DFT results

Compound	Symmetry	System	Method	Result
rhombohedral WIn<sub>6</sub>O<sub>12</sub>	R-3	+1% strain applied along the [11-20] axis	HSE06@PBE	calculated E<sub>g</sub>^dir 3.636 eV
orthorhombic GaAlAsN	I2<sub>1</sub>2<sub>1</sub>2<sub>1</sub>	-	GGA-PBEsol	crystal density 4.878 g/cm³; mean distance to the closest neighbouring atom 2.072 Å; a-axis length 5.073 Å; cell parameter along the b axis 5.097 Å; c 9.777 Å; ⟨d⟩ from the Al site to its 2 NNs 1.927 Å
CuAu-ordered AlGaAs<sub>2</sub>	-	-	CHGNet 0.3.0 (machine-learned potential)	V/N 23.7 Å^3/atom
breithauptite (NiSb)	P63/mmc	-	r²SCAN	density of states within about 0.2 eV of the Fermi energy 0.448 states/eV per atom; avg. Fermi velocity v<sub>F</sub> 7.332 10⁵ m/s
GdRu4Ga8	I4/mmm	-1.5% biaxial strain in the (001) plane	PET-OMat-S (machine-learned potential)	strain energy E<sub>s</sub> 5.399 meV/atom; average of the two in-plane principal stresses (tension taken as positive) -3.669 GPa
LuS	F-43m	-	GGA-PBE	density of states within about 0.2 eV of the Fermi energy 0.489 states/eV per atom; avg. Fermi velocity v<sub>F</sub> 6.006 10⁵ m/s; relative energy (rocksalt phase = 0) 369.6 meV/atom
monoclinic sodium chromite (NaCrO<sub>2</sub>)	C2/m	(001) biaxial strain, ε<sub>∥</sub> = +3%, ε<sub>⊥</sub> = 0	GGA-PBEsol	magnetic moment 0.00 μ_B/atom
orthorhombic SrSi<sub>6</sub>N<sub>8</sub>	Imm2	+4.5% [001]/[100] shear strain	PBE0@PBE	calculated E<sub>g</sub>^dir 5.434 eV
Al2AsSb	R3m	-	GGA-PBE	heat of formation -0.30 eV atom⁻¹
trigonal Zr<sub>2</sub>Hf<sub>3</sub>S<sub>3</sub>Se<sub>7</sub>	P3m1	+1.5% (0001) biaxial strain	HSE06@PBE	calculated E<sub>g</sub>^dir 2.024 eV
Cd4SeTe3	I-42m	-	GGA-PBEsol	V/N 32.3 Å^3/atom
orthorhombic V<sub>2</sub>HfO<sub>6</sub>	C222	spin-paired calculation	GGA-PBE	V/N 20.6 Å^3/atom